DFT results

When Ru(acac)3* → Ru(CH3C(O)CHC(CH2)O)(acac)2* + H* on C2H5-modified Ru(0001) (C2H5 coverage 3.1 nm⁻²) (1.59 nm² cell, acac: acetylacetonate) is calculated with harmonic transition-state theory on optB88-vdW//rev-vdW-DF2 (remark: the same calculation in rev-vdW-DF2 missed its lab check on clean surfaces' barriers; any barrier to entering the layer is left out; may be too fast, as any rise to the separated fragments isn't counted), the log10 of the reactive sticking probability at 300 °C, assuming no blocking by the layer is 0.0.